{"formula": "Au₇HfPt", "sg": "Imm2", "xc": "r²SCAN", "average DOS within approximately ±0.2 eV of the Fermi level [states/eV per atom]": 0.448}
{"formula": "Ta3Mo4", "sg": "I4mm", "xc": "GGA-PBEsol", "average DOS within approximately ±0.2 eV of the Fermi level [states/eV per atom]": 0.537, "energy per atom referenced to the I4/mmm structure [meV/atom]": 46.57}
{"formula": "Co₂RhTa", "sg": "P4/mmm", "case": "-1% biaxial strain in the (100) plane", "xc": "revTPSS", "average DOS within approximately ±0.2 eV of the Fermi level [states/eV per atom]": 0.732, "average vF [10⁵ m/s]": 3.302}
{"formula": "Ta₇W₃", "sg": "C2/m", "case": "on the lattice of Nb3Ta7", "xc": "GGA-PBEsol", "average DOS within approximately ±0.2 eV of the Fermi level [states/eV per atom]": 1.007}
{"formula": "Co₃Ni₂PdPt₂", "sg": "Pmmm", "xc": "GGA-PBEsol", "average DOS within approximately ±0.2 eV of the Fermi level [states/eV per atom]": 1.200, "near-EF spin polarization [%]": -67.03, "maximum local spin moment [μ_B]": 1.847}
{"formula": "Al₃Co₂", "sg": "P6₃/mmc", "case": "at 6 GPa", "xc": "r²SCAN", "average DOS within approximately ±0.2 eV of the Fermi level [states/eV per atom]": 0.714}
{"formula": "FeIn₅Yb", "sg": "P4/mmm", "xc": "LAK", "remark": "not the ground state; 4f moments left out", "average DOS within approximately ±0.2 eV of the Fermi level [states/eV per atom]": 0.436, "near-EF spin polarization [%]": -24.38, "maximum local spin moment [μ_B]": 2.995}
{"formula": "Cu₂Pt₃", "sg": "R3̄m", "xc": "TM", "remark": "doubtful: the cell isn't fully relaxed", "average DOS within approximately ±0.2 eV of the Fermi level [states/eV per atom]": 0.857}
{"formula": "Co₄Fe₄N", "sg": "I4/mmm", "case": "+1.2% shear strain between [110] and [001]", "xc": "DFT-LDA", "average DOS within approximately ±0.2 eV of the Fermi level [states/eV per atom]": 1.071, "near-EF spin polarization [%]": -49.16, "maximum local spin moment [μ_B]": 2.334}
{"formula": "2H-Se₂Ta", "sg": "P6₃/mmc", "case": "-2% uniaxial strain along [11-20]", "xc": "OFR2", "average DOS within approximately ±0.2 eV of the Fermi level [states/eV per atom]": 0.806}
{"formula": "Co₄Sc₃Zn", "sg": "R3̄m", "case": "on the lattice of Sc3Rh4Zn", "xc": "GGA-PBEsol", "average DOS within approximately ±0.2 eV of the Fermi level [states/eV per atom]": 0.632}
{"formula": "AuCdGe₄Sb₄", "sg": "P2", "case": "at 3 GPa", "xc": "GGA-PBEsol", "average DOS within approximately ±0.2 eV of the Fermi level [states/eV per atom]": 0.415}
{"formula": "NbWPtCu", "sg": "Pmm2", "xc": "HSEsol", "average DOS within approximately ±0.2 eV of the Fermi level [states/eV per atom]": 0.520, "average vF [10⁵ m/s]": 5.015}
{"formula": "AsGa₂In₂Sb₃", "sg": "R3̄m", "xc": "AM05", "remark": "doubtful", "average DOS within approximately ±0.2 eV of the Fermi level [states/eV per atom]": 0.580}
{"formula": "C₃Hf₄O", "sg": "R3̄m", "xc": "r²SCAN", "average DOS within approximately ±0.2 eV of the Fermi level [states/eV per atom]": 0.272}
{"formula": "Co₂MoPt", "sg": "I4/mmm", "xc": "GGA-PBEsol", "average DOS within approximately ±0.2 eV of the Fermi level [states/eV per atom]": 1.093, "average vF [10⁵ m/s]": 2.619, "near-EF spin polarization [%]": -19.57, "maximum local spin moment [μ_B]": 0.549}